DFT results

Q: What does HSE06 give for AgCdIrH₆ (F-43m, cubic)?
A: The lowest zone-centre optic mode frequency (negative when imaginary) is -332.9 cm-1.

Task: estimate the HSE06 result for Rb4H4TeSSe2 (Cm).
Answer: calculated smallest direct gap 3.617 eV and hole effective mass (harmonic mean over directions) 1.048 m_e

Q: What does r2SCAN give for SrCa₅P₃At₃ (Cm, monoclinic)?
A: The formation energy from the elements is -1.6 eV per atom.

Q: What does LDA+U give for KFeO₃ (R3, rhombohedral)?
A: The average electron effective mass is 3.25 m_e.

Q: What does LAK give for Cu₂NiSiO₄ (P2/m, monoclinic) (+0.8% uniaxial strain along [001])?
A: The net magnetic moment μ is 0.2 μB/atom.

Q: What does PET-OMAD-S (machine-learned potential) give for rhombohedral BaTiO₃?
A: The shear modulus (VRH average) is 52.13 GPa, the isotropic Young's modulus in the Voigt–Reuss–Hill (VRH) scheme is 135.8 GPa, the elastic stiffness c11 is 251.9 GPa, the elastic stiffness c12 is 73.30 GPa, the elastic stiffness c13 is 37.16 GPa and the elastic stiffness c33 is 236.2 GPa.
Measurements on BaTiO3 (P4mm) find a shear modulus of 37 GPa (298 K) and a Young's modulus of 110 GPa (ceramic, poled).

Q: What does HSE06 give for TaNbV2C2 (P3m1) (remark: doubtful: it includes the strain energy of another functional's geometry)?
A: The formation energy from the elements is -0.6 eV per atom.

Task: estimate the PBEsol result for WN (Fm-3m).
Answer: electronic density of states near the Fermi level (within about 0.2 eV) 0.636 states/eV per atom, mean Fermi velocity ⟨vF⟩ 8.414 10⁵ m/s and relative energy E_rel vs. the WC-type polymorph 401.7 meV atom⁻¹

Task: estimate the LDA result for Ge₃S₄Se₂ (C2/m, monoclinic).
Answer: electronic density of states near the Fermi level (within about 0.2 eV) 0.101 states/eV per atom

Task: estimate the MS2 result for Pd₆InSb (P-6m2, hexagonal).
Answer: electronic density of states near the Fermi level (within about 0.2 eV) 0.386 states/eV per atom

Task: estimate the r2SCAN+D3(BJ) result for SrBi₂SnO₆ (R3, rhombohedral) (at 4 GPa).
Answer: calculated band gap 3.4 eV

Q: What does PBEsol give for TiNbZn₂ (P4/mmm, tetragonal)?
A: The formation energy from the elements is -0.2 eV per atom.

Task: estimate the HISS result for Ba₂N₂Br (C2/c, monoclinic) (-0.8% uniaxial strain along [100]).
Answer: electronic density of states near the Fermi level (within about 0.2 eV) 0.147 states/eV per atom, E_strained − E_unstrained 0.243 meV atom⁻¹ and stress along the uniaxial loading direction (positive for tension) -0.419 GPa

Task: estimate the MACE-MPA-0 (machine-learned potential) result for Cs₄GaI₅ (I4, tetragonal) (remark: without LO-TO splitting).
Answer: maximum zone-center phonon frequency (no LO-TO splitting) 110 cm-1

Task: estimate the SevenNet-0 (machine-learned potential) result for ZnAgCl₃ (P-31m, trigonal).
Answer: V/N 24 Å^3/atom

Task: estimate the PBEsol result for CaAu₂GeS₄ (I222, orthorhombic) (remark: doubtful: it relaxed to a cell whose proportions differ from the given one's by over 8%).
Answer: hole effective mass (harmonic mean over directions) 0.509 m_e